| compound | system | theory | remark | initial-state ΔBE(Ga 1s) vs. the Ga mean in the defect-free film [eV] | initial-state Ga 1s core-level binding energy shift relative to the same atom in the defect-free structure [eV] |
|---|---|---|---|---|---|
| amorphous gallium zinc oxide with an atomic Ga:Zn ratio of 2:1 | Ga atom (bonded to 4 O; 3.12 Å from the defect) at an O vacancy holding one H (charge +1; as H on metal; the missing O was bonded to 2 Ga and 1 Zn; nearest metals Zn at 1.7 Å, Ga at 1.8 Å, Ga at 3.1 Å, Ga at 3.3 Å and Ga at 3.3 Å) | r²SCAN | not checked against measurements; a learned potential made the glass; without the cell's charged background, about 0.2 eV higher per unit of positive charge; with the core hole its sign may differ | -0.44 | -0.15 |
| amorphous gallium zinc oxide with an atomic Ga:Zn ratio of 1:1 | Ga atom (bonded to 5 O; to 4 O without the defect; 2.37 Å from the defect) at interstitial H (charge -1; as a hydroxyl; nearest metals Zn at 2.4 Å, Ga at 2.4 Å, Zn at 2.4 Å, Zn at 2.6 Å and Ga at 3.2 Å) | r²SCAN | not checked against measurements; a learned potential made the glass; metals trap two of the electrons; includes a lasting rearrangement of the glass; without the cell's charged background, about 0.2 eV higher per unit of positive charge; with the core hole its sign may differ | 0.12 | -0.07 |
| In-Ga-Zn oxide (amorphous, 1:4:1 metal atomic ratio) | Ga atom (neighbours O at 1.95, 1.97, 2.02, 2.04 and 2.10 Å; H at 1.66 Å; nearest metal Zn at 2.74 Å; 1.66 Å from the defect) at interstitial H (charge -1; as H on metal; nearest metals Ga at 1.7 Å, Zn at 1.8 Å, Ga at 2.8 Å, Ga at 3.0 Å and Ga at 3.1 Å) | r²SCAN | not checked against measurements; a learned potential made the glass; usually not the lowest form at this charge; without the cell's charged background, about 0.2 eV higher per unit of positive charge; with the core hole its sign may differ | -0.34 | -0.37 |
| amorphous In-Ga oxide (In:Ga = 1:5) | Ga atom (bonded to 4 O; 3.86 Å from the defect) at an O vacancy (charge +2; the missing O was bonded to 3 Ga; nearest metals Ga at 2.2 Å, Ga at 2.3 Å, Ga at 2.3 Å, Ga at 3.4 Å and In at 3.4 Å) | r²SCAN | not checked against measurements; a learned potential made the glass; without the cell's charged background, about 0.2 eV higher per unit of positive charge; with the core hole its sign may differ | 0.07 | 0.03 |